Calculated properties

| compound | space group | functional | magnetic moment [Bohr magnetons per atom] |
|---|---|---|---|
| Ti₃MoB₄ | Pm | r2SCAN | 0.0 |